| Crystal | Space group | Case | Theory | Remark | Result |
|---|---|---|---|---|---|
| dehydrated amorphous SiO2 with strained, exposed Si sites and 1.4 free OH/nm² | - | surface O atom (bonded to 2 Si, and to Hf of the adsorbate; 0.7 Å below the adsorbate-free surface's top heavy atom) beside intact adsorbed Hf(MeCp)2Me(OMe), at a coverage of 0.69/nm² | r2SCAN on r2SCAN+rVV10 geometries | one small patch, and a learned potential made the glass; the surface is metastable, as it has a lower form | Q_Bader of O (ground state) -1.56 e; QTAIM charge of O in the presence of the core hole, including the hole's charge -0.91 e |
| amorphous InGaZnO4 with 6.9 OH per nm² | - | surface O atom (bonded to H and Ga, and to In of the adsorbate; 0.8 Å above the adsorbate-free surface's top heavy atom) beside intact adsorbed InCp, coverage 0.86 per nm² | r2SCAN on r2SCAN+rVV10 geometries | one small patch, and a learned potential made the glass; the surface is metastable, as it has a lower form; partly dissociated, with a bond stretched by over 18% | Q_Bader of O (ground state) -1.31 e; QTAIM charge of O in the presence of the core hole, including the hole's charge -0.82 e |
| amorphous Al2O3 with 7.2 OH per nm² | - | surface O atom (bonded to 3 Al, and to Ti of the adsorbate; 1.8 Å below the adsorbate-free surface's top heavy atom) beside intact adsorbed TiF4, coverage 0.90 per nm² | r2SCAN on r2SCAN+rVV10 geometries | one small patch, and a learned potential made the glass; the surface is metastable, as it has a lower form; partly dissociated, with a bond stretched by over 18%; a bond of the surface opens | Q_Bader of O (ground state) -1.58 e; QTAIM charge of O in the presence of the core hole, including the hole's charge -0.93 e |
| monoclinic hafnium oxide | P2_1/c | substitutional Rh impurity at the Hf site, charge -3, atom: O with 2 Hf at 2.01 to 2.10 Å and 1 Rh at 2.10 Å, 2.1 Å from the defect | r2SCAN meta-GGA | - | QTAIM atomic charge of O in the ground state -1.23 e; Bader charge difference Δq of O (defective minus pristine crystal) 0.06 e |